H scission step SiH3OC(CH3)(CHC(CH3)(O))* → SiH2OC(CH3)(CHC(CH3)(O))* + H* on the (111) facet of Rh
functional: RPBE//rev-vdW-DF2
remark: a lower, chelated state may have been missed; the path may rise further; the barrier may be far too high, as the path may not begin at the reactant's lowest pose; it probably has a faster way to split; only an estimate, as no saddle converged; a reactant or product has no intact minimum; further bonds break past the saddle; the reactant is unbound in this method, so this means little
activation barrier from the adsorbed reactant: 0.02 eV

the reaction Al(CH2CHCH2)(CH3)* → Al(CH2CHCH2)* + CH3* on Al/Ir-terminated IrAl(110)
functional: optB88-vdW//rev-vdW-DF2
remark: the same calculation in rev-vdW-DF2 missed its lab check; the saddle has no imaginary mode on a rigid slab
activation barrier from the adsorbed reactant: 0.93 eV

the reaction CH2CHCH* → CHCHCH* + H* on Si-terminated C54-TiSi2(111)
functional: optB88-vdW//rev-vdW-DF2
remark: the same calculation in rev-vdW-DF2 missed its lab check; the surface itself rearranges
activation barrier from the adsorbed reactant: 0.76 eV

reaction Mo((CH3)3CN)2(N(CH3)2)2* → Mo((CH3)3CN)(N(CH3)2)2* + (CH3)3CN* on Mo(110) precovered with 1.1 (CH3)3CN per nm², 1.75 nm² surface supercell
functional: r²SCAN+rVV10//rev-vdW-DF2
remark: the same calculation in rev-vdW-DF2 missed its lab check on clean surfaces' barriers; an adsorbed state may be short-lived; only an estimate, as no saddle converged
activation barrier from the adsorbed reactant: 0.57 eV

the reaction Ta(CH3)2Cl* → Ta(CH3)Cl* + CH3* on Al-terminated Al3Ta(110)
functional: r²SCAN+rVV10//rev-vdW-DF2
remark: the same calculation in rev-vdW-DF2 missed its lab check; the saddle is mainly another motion than the bond's breaking
activation barrier from the adsorbed reactant: 0.63 eV

H-transfer step from adsorbed CHC(CF3)O to the Ru(0001) surface, CHC(CF3)O* → CC(CF3)O* + H*
functional: optB88-vdW//rev-vdW-DF2
remark: the same calculation in rev-vdW-DF2 missed its lab check
activation barrier from the adsorbed reactant: 0.51 eV

surface reaction cyclo[CCCH2CH2CCHCH2CH](ads) → cyclo[CCCH2CH2CCCH2CH](ads) + H(ads) on Ir(111)
functional: r²SCAN+rVV10//rev-vdW-DF2
remark: the same calculation in rev-vdW-DF2 missed its lab check
activation barrier from the adsorbed reactant: 0.62 eV

reaction Ni(Me-amd)2* → Ni(CH3NC(CH3)NCH2)(Me-amd)* + H* on Al/Ni-terminated NiAl(110), Me-amd: N,N'-dimethylacetamidinate
functional: optB88-vdW//rev-vdW-DF2
remark: the same calculation in rev-vdW-DF2 missed its lab check
activation barrier from the adsorbed reactant: 1.26 eV
energy of the transition state relative to the gas-phase reactant: -2.25 eV

splitting of chemisorbed SiF2CH3 into adsorbed SiFCH3 and a fluorine adatom on Si-terminated CoSi2(111)
functional: rev-vdW-DF2
remark: this method missed its lab check
activation barrier from the adsorbed reactant: 0.46 eV

decomposition of adsorbed CH3OH to adsorbed CH3O and adsorbed H on the silicon-terminated (10-11) face of hexagonal MoSi2
functional: r²SCAN+rVV10//rev-vdW-DF2
remark: the same calculation in rev-vdW-DF2 missed its lab check
activation barrier from the adsorbed reactant: 0.37 eV
energy of the transition state relative to the gas-phase reactant: -0.36 eV

reaction RuCp2* → Ru(cyclo[CCHCHCHCH])(Cp)* + H* on Al-terminated RuAl(100) precovered with 5.0 C2H5 per nm², 1.61 nm² surface supercell
functional: r²SCAN+rVV10//rev-vdW-DF2
remark: the same calculation in rev-vdW-DF2 missed its lab check on clean surfaces' barriers
activation barrier from the adsorbed reactant: 1.97 eV
energy of the transition state relative to the gas-phase reactant: 1.43 eV
energy of the transition state less that on the clean surface, both relative to the gas: 1.02 eV

reaction Al(N(CH3)2)Cl* → Al(N(CH3)2)* + Cl* on Al-terminated θ-CuAl2(001)
functional: rev-vdW-DF2
remark: this method missed its lab check; the surface itself rearranges
activation barrier from the adsorbed reactant: 0.78 eV

SiH2Cl2* → SiHCl2* + H* step on the Si-terminated PtSi(011) slab (axes b < a < c)
functional: r²SCAN+rVV10//rev-vdW-DF2
remark: the same calculation in rev-vdW-DF2 missed its lab check
activation barrier from the adsorbed reactant: 0.31 eV
energy of the transition state relative to the gas-phase reactant: -0.10 eV

reaction HI* → H* + I* on Mo/N-terminated β-Mo2N(001)
functional: RPBE//rev-vdW-DF2
activation barrier from the adsorbed reactant: 0.23 eV
energy of the transition state relative to the gas-phase reactant: 0.07 eV

Ta(NH)Cl2(ads) → Ta(NH)Cl(ads) + Cl(ads) on ε-TaN(10-11) (N termination)
functional: RPBE//rev-vdW-DF2
remark: the barrier may be far too high, as the path may not begin at the reactant's lowest pose
activation barrier from the adsorbed reactant: 0.71 eV

elementary step CH3NCH* + * → CH3N* + CH* on W(110)
functional: RPBE//rev-vdW-DF2
activation barrier from the adsorbed reactant: 0.57 eV

reaction chd* → cyclo[CH2CHCHCHCHCH]* + H* on Si-terminated Mo3Si(110), chd: 1,3-cyclohexadiene
functional: r²SCAN+rVV10//rev-vdW-DF2
remark: the same calculation in rev-vdW-DF2 missed its lab check
activation barrier from the adsorbed reactant: 0.74 eV
energy of the transition state relative to the gas-phase reactant: -0.78 eV

dissociation step SiO(a) → O(a) + Si(a) on IrSi(011) (Si-terminated, b < a < c)
functional: RPBE//rev-vdW-DF2
activation barrier from the adsorbed reactant: 1.70 eV
energy of the transition state relative to the gas-phase reactant: -0.96 eV

the reaction CH2NH* → CH2* + NH* on N/Ti-terminated TiN(100)
functional: RPBE//rev-vdW-DF2
remark: the barrier may be too low, as DFT didn't follow the whole path
activation barrier from the adsorbed reactant: 1.72 eV
energy of the transition state relative to the gas-phase reactant: 1.24 eV

Al(CH2CHCH2)I* → AlI* + CH2CHCH2* on Al/Rh-terminated RhAl(110)
functional: r²SCAN+rVV10//rev-vdW-DF2
remark: the same calculation in rev-vdW-DF2 missed its lab check
activation barrier from the adsorbed reactant: 0.34 eV

bond-breaking step that turns adsorbed CH3NCH2 into adsorbed CH2NCH2 plus hydrogen adatom on Ni/Si-terminated NiSi(111)
functional: RPBE//rev-vdW-DF2
activation barrier from the adsorbed reactant: 1.10 eV
energy of the transition state relative to the gas-phase reactant: -0.38 eV

transfer of one H atom from adsorbed cyclo[CH(SiH2)CHCHCHCH] to the surface, giving cyclo[CH(SiH)CHCHCHCH]*, on the silicon-terminated (10-12) facet of TaSi2
functional: optB88-vdW//rev-vdW-DF2
remark: the same calculation in rev-vdW-DF2 missed its lab check
activation barrier from the adsorbed reactant: 0.87 eV